Calculated properties

Within r²SCAN, an In atom (bonded to 6 O; 2.70 Å from the defect) at interstitial H (charge -1; as a hydroxyl; nearest metals Zn at 2.6 Å, Zn at 2.7 Å, In at 2.7 Å, In at 2.9 Å and Zn at 3.4 Å) in a-InGaZnO4 (remark: not checked against measurements; a learned potential made the glass; it may ionize in a larger cell; metals trap two of the electrons, and in HSE06 such forms are almost never as stable as charge +1; without the cell's charged background, about 0.2 eV higher per unit of positive charge; with the core hole its sign may differ) is found to have an In 1s XPS binding energy shift (initial-state approximation) referenced to the mean of all In sites in the defect-free film of -0.04 eV and an initial-state ΔBE(In 1s) vs. the same atom without the defect of 0.00 eV.